DFT results

Formula; Symmetry; Theory; Density of states at the Fermi level with spin-orbit coupling [per eV per atom]
PdIr2Cr; R-3m; DFT-r2SCAN; 0.85
HfRe2; P63/mmc; DFT-r2SCAN; 0.75
Mg2AgAu3; P4/mmm; DFT-r2SCAN; 0.27
Ba2CaPt7Al2; R-3m; DFT-r2SCAN; 0.36
Au6Mg; P4/mmm; DFT-r2SCAN; 0.29
Pd3AuBi6Sb2; R-3; r²SCAN+rVV10; 0.41
TaCr2Te6; C2/m; r²SCAN+rVV10; 0.29
Y2Au2Zn; P4/mbm; DFT-r2SCAN; 0.78
SnAuMgLa; F-43m; DFT-r2SCAN; 0.16
Ti5Hf5Ge6; Amm2; DFT-r2SCAN; 0.47
IrCu2Ba2O6; R-3m; DFT-r2SCAN; 0.29
AlGaCuIr; Cmme; DFT-r2SCAN; 0.09
Pd3NiTi2HfAs4; Pm; DFT-r2SCAN; 0.15
Mn3Ti2Sb2; R3m; DFT-r2SCAN; 0.56
Sn3Y8GeTe4; R-3m; r²SCAN+rVV10; 0.16
PdFeTe4; P2/m; r²SCAN+rVV10; 0.59